First-principles data

When a ferroelectric Pca2_1 Hf$_{0.5}$Zr$_{0.5}$O$_2$(001) film sandwiched between Ti-terminated TiN(111) electrodes under short-circuit conditions (cation-ordered alloy, 8 cation planes thick, rocksalt TiN coherently strained to the film, sharp interfaces, no domain walls, P with respect to cubic fluorite, nitrogen excess of 1/2 per outermost cation at the upper interface, P toward that interface) is calculated with RPBE on r²SCAN+rVV10 geometries (remark: not checked against measurements; the reference film became distorted at an interface; includes any change in the interface's reconstruction), the energy of the N-enriched interface relative to the stoichiometric one (N$_2$ reservoir at 0 K, no corrections) is -2.97 eV per N added.